* In-Ga-Zn oxide (amorphous, 2:2:1 metal atomic ratio), Zn atom (bonded to 4 O; to 3 O without the defect; 2.43 Å from the defect) at interstitial H (charge +1; as a hydroxyl; nearest metals Zn at 2.4 Å, Zn at 2.4 Å, In at 2.7 Å, In at 3.4 Å and Ga at 3.5 Å): HSE06 on r²SCAN geometries (remark: such values missed their lab check; a learned potential made the glass) C_Q (e²qQ/h) of ⁶⁷Zn -29.7 MHz
* clean Si(001)-(2×1) apart from the reaction site, reaction GeH2* → GeH* + H* (decomposition of an adsorbed fragment; the group's H moves to a surface Si atom that is bonded to its site) bridging neighbouring atoms of two dimers in one row (Si and Si), 2.36 nm² simulation cell: HSE06-D3(BJ)//r²SCAN+rVV10 (remark: r2SCAN+rVV10 missed its lab check on barriers; a state with two lone dangling bonds may have a lower, spin-polarized form) forward reaction barrier, E_a,fwd 0.93 eV, backward reaction barrier 0.95 eV
* an isolated pair of neutral In and Sn atoms, lowest electronic state found, relative to the separate atoms: scalar-relativistic ωB97M-V (remark: not checked against measurements) potential energy of interaction with the atoms 2.4 Å apart -1.042 eV
* L21 LuCu₂In, J ∥ [101̄] on (111), single crystal, Fuchs-Sondheimer-type diffuse surfaces with p = 0: r²SCAN + a Boltzmann size-effect model (remark: not checked against measurements; its bulk resistivity comes from a calculation that missed its lab check) square-wire resistivity at 295 K and 5 nm linewidth 46.7 μΩ-cm, square-wire resistivity at 295 K and 10 nm linewidth 29.7 μΩ-cm, square-wire resistivity at 295 K and 20 nm linewidth 21.4 μΩ-cm
* reduced-density amorphous InGaZnO₄ (ρ = 5.53 g cm⁻³), Ga atom (neighbours O at 1.83, 1.84, 1.85 and 1.88 Å; nearest metal Ga at 3.06 Å; 2.33 Å from the defect) at interstitial H (charge +1; as a hydroxyl; nearest metals Ga at 2.3 Å, In at 2.8 Å, In at 2.9 Å, In at 3.2 Å and In at 3.3 Å): DFT-r2SCAN (remark: not checked against measurements; a learned potential made the glass; without the cell's charged background, about 0.2 eV higher per unit of positive charge; with the core hole its sign may differ) Ga 1s XPS binding energy shift (initial-state approximation) referenced to the mean of all Ga sites in the defect-free film 0.17 eV, defect-induced initial-state shift in the Ga 1s binding energy of the same atom 0.43 eV
* monoclinic hafnium(IV) oxide, Ag in an interstitial position, N↑ − N↓ equivalent to 0 μB at q = +1 and 1 μB at q = 0: DFT-r2SCAN (remark: one charge is never the lowest (negative U)) offset ΔQ of the potential energy curve minima for charge states +1 and 0 2.62 amu^½ Å, largest atom displacement on changing charge state, +1/0 0.16 angstrom
* the reaction cyclo[C(CHCH3)CHCHCHCHCH]* + O* → cyclo[C(CHCH2)CHCHCHCHCH]* + OH* on Ru(0001): RPBE//rev-vdW-DF2 (remark: not checked against measurements) reaction energy with each species adsorbed separately 0.57 eV
* Cu_n cluster (n = 3) on silylated α-cristobalite SiO₂(101) (OSiMe3 coverage 2.4 nm⁻², OH coverage 2.4 nm⁻²), most stable structure located, not reacted with the substrate: DFT-PBEsol (remark: the same calculation in r2SCAN+rVV10 missed its lab check; may include a change of the surface itself; an atom lies within the surface) per-atom energy with the bulk metal as zero 2.19 eV, mean adsorption energy per atom relative to free atoms (positive = exothermic) 1.89 eV
* an O vacancy with added H near the interface of HfO2 on Si(001), 0.3 Å into the amorphous HfO2 from interface 1, the upper (001) face of Si against HfO2: HISS (remark: one site in one model; one charge is only metastable; the passivant doesn't stay bonded at the defect; its depth differs with its charge; the same calculation in HSE06 missed its lab check) ε(+1/0) − E_VBM, Si 1.91 eV
* cubic yttrium sesquioxide, Cl dopant on an O site: DD-RSH-CAM (remark: a lower state may be missing; the carriers may be the host's own; a charge may not be stable; a further charge may be stable; this method missed its lab check) lowest stable charge state -1 e
* BH₃/Mo(111) adsorption system: r²SCAN+rVV10//rev-vdW-DF2 (remark: the same calculation in rev-vdW-DF2 missed its lab check) adsorption energy (negative values indicate binding) -3.10 eV
* F* + NH₃* → HF* + NH₂* on Si-terminated tetragonal MoSi₂(112): harmonic transition-state theory on rev-vdW-DF2 (remark: this method missed its lab check on barriers) log10 of the forward rate constant in site⁻¹ s⁻¹ at 200 °C and unit coverages 0.7, log10 of the forward rate constant in site⁻¹ s⁻¹ at 300 °C and unit coverages 3.2, log10 of the forward rate constant in site⁻¹ s⁻¹ at 400 °C and unit coverages 4.5
* Zr-substituted wurtzite Al₀.₇₅Sc₀.₂₅N (cation-site fraction 18.8%) with compensating cation vacancies (cation-site fraction 6.25%), cell and ions relaxed to zero stress, single Al₂₄Sc₁₂Zr₉N₄₈ SQS cell: DFT-PBEsol stiffened longitudinal acoustic velocity along c 7.23 km s⁻¹
* Rh_i in amorphous HfO₂, charge state +2, E_F at midgap, averaged over the lowest-energy site of each cell: r²SCAN+rVV10 on r²SCAN geometries (remark: not checked against measurements; a learned potential made the glass; the glass settled further in some cells) formation energy with μ_Rh = E(bulk Rh) 2.48 eV, incorporation energy relative to an isolated Rh atom -3.31 eV
* polar o-HfO₂ with 6.25% of the cations replaced by B and 1.56% of the O sites left vacant as compensation, cell and ions relaxed to zero stress, single Hf₃₀B₂O₆₃ SQS cell, single-domain state, 1 along the long axis, 3 along P measured from the fluorite phase: r²SCAN+rVV10 (remark: not checked against measurements) piezoelectric charge constant d33 -2.1 pm/V, piezoelectric charge constant d31 -2.1 pm/V, piezoelectric charge constant d32 -2.2 pm/V, piezoelectric charge constant d15 -0.5 pm/V, piezoelectric charge constant d24 6.6 pm/V, d33,f of a substrate-clamped film along the c axis -3.44 pm/V
* amorphous WO3 with 4.1 OH per nm² (a model of tungsten's native oxide), tetraisopropoxohafnium adsorbed, 1.46 nm² cell, gas at 10 Pa: transition-state theory on rev-vdW-DF2//r²SCAN+rVV10 (remark: not checked against measurements; one patch of a glass that a learned potential made) log10 of the equilibrium fractional coverage by the intact molecule at 250 °C, ignoring reactions -1.4